First-principles data

When the reaction MoF6 → MoF5* + F* at a full inhibitor layer of butanethiol (bound by BuSH → C4H9S* + ½ H2; 6.1 per nm²), less one molecule per cell, on clean W(110) surface (1.48 nm² surface unit cell) is calculated with optB88-vdW//r2SCAN+rVV10 (remark: not checked against measurements; an unconfirmed saddle; the inhibitors move aside, over an unknown barrier; the reference layer relaxed to a lower form), the E_TS − E(separated reactants) is -2.91 eV, the reaction barrier from the adsorbed state is -0.05 eV and the ΔE_TS = E_TS(with inhibitor) − E_TS(without inhibitor), best site on each surface is -0.21 eV.

We ran r2SCAN+rVV10 on the reaction Ru(EtCp)2 → C14H17Ru* + H* (by C-H scission; Ru(EtCp)2 = bis(ethylcyclopentadienyl)ruthenium) at a full inhibitor layer of CF3C2H4SH (bound by CF3C2H4SH → C3H4SF3* + ½ H2; 5.7 per nm²), less one molecule per cell, on clean Ru(0001) surface (1.57 nm² surface unit cell) (remark: not checked against measurements; the reference layer relaxed to a lower form) and found that its E_TS − E(separated reactants) is 0.94 eV, its reaction barrier from the adsorbed state is 1.73 eV, its ΔE_TS = E_TS(with inhibitor) − E_TS(without inhibitor), best site on each surface is 3.23 eV and its reaction energy to the adsorbed products, relative to the separated reactants is 0.50 eV.

We ran r2SCAN+rVV10 on the reaction MoO2Cl2 → MoO2Cl* + Cl* on amorphous HfO2 with 6.7 F per nm² (1.19 nm² cell) (remark: this method missed its lab check on barriers; one patch of a glass that a learned potential made; the slab has a lower form) and found that its E_TS − E(separated reactants) is -0.19 eV.